DFT results

## C₂₈H₁₆Cu₂F₈N₂O₁₀ (P-1, no. 2)
r2SCAN+rVV10 results
C45: -1.9 GPa
C46: 7.3 GPa
C56: -0.7 GPa

## CoNiSn₂ (P2/m, no. 10)
r2SCAN results
C44: 64.5 GPa
C55: 50.7 GPa
C66: 58.8 GPa
C15: -9.9 GPa
C25: -9.4 GPa
C35: 2.2 GPa

## Zr₃Fe₄Si₄ (Immm, no. 71)
r2SCAN results
C11: 277 GPa
C12: 99.2 GPa
C13: 85.2 GPa
C22: 274 GPa
C23: 65.0 GPa
C33: 316 GPa

## Sr2LaIn2Sb4 (C2/m)
r2SCAN+rVV10 results
C11: 57.5 GPa
C12: 17.1 GPa
C13: 19.5 GPa
C22: 53.2 GPa
C23: 36.6 GPa
C33: 54.0 GPa